Formula; Symmetry; Theory; Plasma frequency [eV]; Root-mean-square Fermi velocity [×10⁵ m/s]; Electrical resistivity times electron MFP [×10⁻¹⁶ Ω m²]; Minimum plasma frequency [eV]; Largest intraband plasma frequency [eV]; Best-axis ρλ [×10⁻¹⁶ Ω m²]
tetragonal Mg2IrAg; P4/mmm, No. 123; r2SCAN; 6.10; 9.09; 12.4; 5.71; 6.82; 9.87
monoclinic Ni2PdSi2; C2/m, No. 12; r2SCAN; 3.58; 4.66; 18.9; 2.95; 4.00; 16.2
Y4Pt3Cu; Pmm2; r2SCAN; 4.32; 4.96; 14.1; 2.98; 5.18; 10.2
tetragonal Y2AgAu4Al3; P-4m2, No. 115; r2SCAN; 5.19; 6.12; 11.7; 3.58; 5.83; 9.26